Simulation summary

Within r²SCAN, Ta$_{3}$Al (Pm$\bar{3}$n) is found to have a rigidity modulus of 38 GPa and a Young's modulus (Y) of 107 GPa.
Within r²SCAN, Zr$_{5}$Zn$_{4}$ (I4/mmm) is found to have a rigidity modulus of 50 GPa and a Young's modulus (Y) of 131 GPa.
Mg$_{6}$AuAl$_{3}$ (P6$_{3}$mc) was studied in PBEsol, where its rigidity modulus equals 16 GPa and its Young's modulus (Y) equals 44 GPa.
Within r²SCAN, Mn5Ni2Bi4 (F-43m) is found to have a rigidity modulus of 37 GPa and a Young's modulus (Y) of 92 GPa.
Within PBEsol, KPo$_{4}$Te$_{3}$ (Pm$\bar{3}$m) is found to have a rigidity modulus of 10 GPa and a Young's modulus (Y) of 27 GPa.
HfZrN2 (I41/amd) was studied in r²SCAN, where its rigidity modulus equals 165 GPa and its Young's modulus (Y) equals 412 GPa.
TlNi$_{3}$ScHf$_{3}$Te$_{8}$ (Cm) was studied in r²SCAN, where its rigidity modulus equals 14 GPa and its Young's modulus (Y) equals 34 GPa.
Within r²SCAN, BaPr$_{2}$Te$_{2}$F$_{4}$ (I4/mmm) is found to have a rigidity modulus of 38 GPa and a Young's modulus (Y) of 97 GPa.